First-principles data

## V_O near the GeO2/Ge(110) interface, a-GeO2 side, 0.3 Å from interface 1, site with 2 Ge nearest neighbors
HSE06 results
remark: one site in one model; one charge is only metastable; a charge may be bound only by the small cell; this method missed its lab check
transition level above valence band of Ge (0/-2): 1.05 eV
transition level below conduction band of Ge (0/-2): -0.39 eV
transition level above valence band of amorphous GeO2 (0/-2): 4.26 eV
transition level below conduction band of amorphous GeO2 (0/-2): 0.93 eV

## germanium vacancy (V_Ge) in the vicinity of the Ge(001)-Al2O3 interface, 0.6 Å into the Ge from interface 1, the upper (001) face of Ge against Al2O3, at a site bonded to 2 Ge + 2 O
r2SCAN results
remark: one site in one model; one charge is only metastable; includes a wider rearrangement of the stack; the carrier is trapped on other atoms nearby; its rebonding leaves an atom further out short of a bond; not converged with the cell's size; the same calculation in HSE06 missed its lab check
transition level above valence band of Ge (0/-1): -0.24 eV

## threefold-coordinated Ge defect (bonded to three Ge) to which Cl is added, near the interface of HfO2 on (001)-oriented Ge, depth 0.4 Å in the Ge, upper (001) face against HfO2, interface 1
HISS results
remark: one site in one model; one charge is only metastable; a lower structure may be missing; the passivant also bonds to other atoms; the same calculation in HSE06 missed its lab check
transition level above valence band of Ge (+2/0): -0.33 eV

## near-interface V_Si under pseudomorphic Ge on the (001) face of Si, 4.8 Å on the Si side of interface 1, site bonded to 4 Si atoms
HISS results
remark: one site in one model; the same calculation in HSE06 missed its lab check
transition level above valence band of Ge (-1/-2): 0.16 eV